Computed values

Crystal  Symmetry  Case  Method  Work function [eV]
(110) AuPt<sub>2</sub>Hf surface  P4/mmm, tetragonal  t<sub>film</sub> = 7.3 Å  HSE06  4.79
(101) PdNb<sub>2</sub>Si<sub>2</sub> surface  P4/mbm, tetragonal  t<sub>film</sub> = 12.7 Å  r2SCAN  3.90